Simulation summary

Cs₂AuAs (space group Cmcm), (001) in-plane biaxial strain of -0.75% by DFT (PBEsol) => cell volume per atom 34.8 Å³ per atom